## Sr₄Mg₃Ag (#123)
r2SCAN results
mean Bader effective charge Q_B of Sr: 1.16 e
mean Bader effective charge Q_B of Mg: -1.06 e
mean Bader effective charge Q_B of Ag: -1.47 e

## AgMn(IO3)3 (P-1)
r²SCAN+rVV10 results
in-plane electron mass: 1.6 mₑ
density of states effective mass for electrons: 3.4 mₑ
N_c at room temperature: 1.6e+20 cm^-3
energy separation to the next conduction band of the same spin: 0.02 eV
m_h*: 31 mₑ
effective mass of holes within the layers: 25 mₑ

## Ca2ZnAl (P4/mmm)
r2SCAN results
ε_1 at 633 nm: -3.1
ε_2 at 633 nm: 13

## C4H16Br6N2Sn (Pnnm)
r²SCAN+rVV10 results
computed lowest direct bandgap: 2.12 eV
computed E_gap with SO coupling: 2.09 eV